Computed values

| crystal | space group | system | functional | remark | result |
|---|---|---|---|---|---|
| Sc₄RhPd₂Ga | R-3m | - | DFT-PBEsol | - | theoretical VBM–CBM gap 0.00 eV |
| Mn₅Al | Cmmm | (100)-oriented surface, 3.9 Å thick film | HSEsol | doubtful | work function φ 4.44 eV |
| LaZnHfAs3 | P21/m | neutral As vacancy (next to 2 Hf, 3 La and 1 Zn), 24-atom cell | DFT-r2SCAN | - | density of states within about 0.4 eV of the Fermi energy 0.169 states/eV per atom |
| CoPdCuSn | P3m1 | (11-20)-oriented surface, 3.9 Å thick film | DFT-r2SCAN | - | density of states within about 0.2 eV of the Fermi energy 0.404 states/eV per atom; spin polarization near the Fermi level 1.20 %; maximum spin magnetic moment on a single atom 1.984 μB |
| beta-HgS | F-43m | Au on the Hg site (AuHg), on 1 of 27 sublattice sites | MS-PBEl | doubtful: it includes the strain energy of another functional's geometry | substitutional energy 1.26 eV |
| TaMo5 | P-3m1 | (11-20) surface, 8.9 Å film | r2SCAN+SOC | - | work function φ 4.61 eV |
| NiCo2Ge2 | Pmma | In substituting for Ge (9-fold site), 1 in 12 | DFT (LDA) | - | density of states within about 0.4 eV of the Fermi energy 0.780 states/eV per atom |
| La4SnSb2 | I-42d | Ge substituting for Sn, 1 in 4 | DFT-r2SCAN | - | substitutional energy -0.04 eV |
| W₃Mo₂S₁₀ | - | neutral S vacancy (VS) (site 4 of 5) in a sheet, 30-atom host supercell | DFT-HSE06 | - | EA 4.52 eV |
| pyrochlore Ca₂Nb₂O₇ | - | Sc on the Nb site (ScNb), on 1 of 8 sublattice sites | DFT-r2SCAN | - | length of lattice vector a 10.44 Å; doped-site bond distance d_avg, averaged over the 6 nearest neighbours 2.086 Å; relative change in volume per atom 0.039 % |
| Ca₂RuAg₃O₆ | C2/m | Cd on the Ag site (CdAg) (3-fold site), on 1 of 9 sublattice sites | MACE-MPA-0 (machine-learned potential) | not the ground state | substitutional energy -0.72 eV |
| ZrRhZnIn | F-43m | W on the Zr site (WZr), on 1 of 8 sublattice sites | DFT-PBEsol | - | density of states within about 0.4 eV of the Fermi energy 0.271 states/eV per atom |